DFT results

[r2SCAN+rVV10] bare InP(110) surface, reaction InMe3 → InMe2* + Me* (dissociative adsorption), surface supercell of 1.47 nm²: interatomic distance of the newly created In-P bond in the reaction product = 2.51 Å, interatomic distance of the newly created C-In bond in the reaction product = 2.17 Å